r²SCAN+rVV10+SOC gives substitutional Br on the S site (site 6 of 8) in MoReS4 (#6) (substituted fraction x = 1/16) a calculated largest gap near EF of 0.333 eV and a calculated HOMO-LUMO energy gap ΔEHL of 0.000 eV.
r2SCAN meta-GGA gives substitutional Se on the P site (next to 4 B) in InB3P4 (#115) (doped with 25% selenium) a unit cell dimension a of 3.432 angstrom, a cell length c of 10.34 angstrom, a ⟨dNN⟩ (dopant site, 4-fold coordination) of 2.152 angstrom and a relative variation of the volume per atom of 5.155 %.
r2SCAN meta-GGA predicts that the (010) face of Cu2GeSe3 (copper germanium selenide) (#36) (10.1 Å thin film) has an electron affinity of 4.56 eV.
r2SCAN meta-GGA predicts that Be2Ge2PSb2As (P1) has a speed of sound (shear waves, polycrystal) of 3.229 km/s and a ΘD (elastic) of 380.2 K.